Calculated properties

* Mg5Zn2O7 (space group P-1, no. 2), neutral zinc monovacancy (V_Zn), 28-atom supercell: DFT (PBE) mean outward shift of the defect site's first shell of neighbours 0.118 Å, largest shift of a host atom 0.157 Å
* Ba2AlNbO6 (space group P4/mmm, no. 123), neutral oxygen monovacancy (V_O) (next to 1 Al and 1 Nb), 30-atom supercell: DFT (PBE) mean outward shift of the defect site's first shell of neighbours 0.124 Å, largest shift of a host atom 0.150 Å